Computed values

We ran r2SCAN on Rb3TcO4 (I-42m) (-2% uniaxial strain along [100]) (remark: doubtful) and found that its reciprocal of the direction-averaged inverse hole effective mass is 6.037 m₀. We ran r2SCAN+D3(BJ) on VAsO5 (P4/nmm) (on the lattice of VPO5) and found that its reciprocal of the direction-averaged inverse hole effective mass is 1.607 m₀ and its median photon energy hν for optical transitions is 6.662 eV. We ran rVV10 on C8H12S4 (P-1) (remark: doubtful) and found that its reciprocal of the direction-averaged inverse hole effective mass is 2.030 m₀. When NaBa2O6Cl (Fm-3m) is calculated with PBEsol (remark: doubtful), the reciprocal of the direction-averaged inverse hole effective mass is 2.017 m₀.